First-principles data

According to mBEEF, triclinic Ag2CdZn3AlGaS8 in No. 1 (remark: doubtful: it includes the strain energy of another functional's geometry) has a ΔH_mix relative to Ag2CdZn3Ga2S8 (P1) and Ag2CdZn3Al2S8 (P1) of 0.206 meV atom⁻¹.